DFT results

Q: What does DFT-PBEsol give for GeO<sub>8</sub>Sn<sub>2</sub>Zn<sub>2</sub> [#5]?
A: The volume is 11.7 Å³/atom.

Task: estimate the DD-RSH-CAM+SOC result for SrCdWMoO8 [I-4].
Answer: calculated smallest direct gap 5.969 eV

Q: What does OFR2 give for PdW<sub>8</sub> [#139]?
A: The formation energy is 0.17 eV/atom.

Q: What does DFT-r2SCAN give for S<sub>2</sub>Se<sub>2</sub>Sn<sub>7</sub>Te<sub>3</sub> [#12] (remark: without LO-TO splitting)?
A: The highest zone-center phonon is 177 cm-1.

Task: estimate the DFT-PBEsol result for HfV2Si6 [C222].
Answer: volume 13.6 Å³/atom

Task: estimate the DFT-PBEsol result for AgGe<sub>2</sub>SrZn [#119] (remark: without LO-TO splitting).
Answer: highest zone-center phonon 233 cm-1

Task: estimate the DFT-PBEsol result for CaIn<sub>2</sub>O<sub>6</sub>Ti [#146] (at 9 GPa).
Answer: static dielectric constant 15.8

Q: What does optB88-vdW give for SrAuAs [P63/mmc]?
A: The formation energy is -0.97 eV/atom.

Task: estimate the SG4 result for MgAg2SiTe4 [No. 121] (-3% biaxial strain parallel to (100)) (remark: without LO-TO splitting).
Answer: highest zone-center phonon 353 cm-1

Task: estimate the rVV10 result for C<sub>2</sub>CuN<sub>2</sub>Se<sub>2</sub> [#2] (lattice fixed to that of CuC<sub>2</sub>N<sub>2</sub>S<sub>2</sub>).
Answer: lowest optical phonon at the zone centre (negative if imaginary) 48.17 cm⁻¹

Task: estimate the BEEF-vdW result for BCaN<sub>3</sub>Sr<sub>2</sub> [#123].
Answer: electron effective mass 0.32 m_e

Q: What does DFT-PBEsol give for GeSi<sub>2</sub> [#119] (+1.2% strain applied along the [001] axis)?
A: The volume is 20.9 Å³/atom.